We ran HSE06 on an Os_Al center in wurtzite aluminum nitride (P6₃mc) (charge +2, spin 1/2, about Cs symmetry, nucleus: Al with 4 N at 1.85 to 1.98 Å, 2.99 Å from the atom with the most spin, mean of 2 alike) (remark: the isotropic part lacks core polarization) and found that its principal ²⁷Al hyperfine value (smallest in size) is 17.8 MHz, its principal ²⁷Al hyperfine value (middle in size) is 18.4 MHz and its principal ²⁷Al hyperfine value (largest in size) is 25.6 MHz.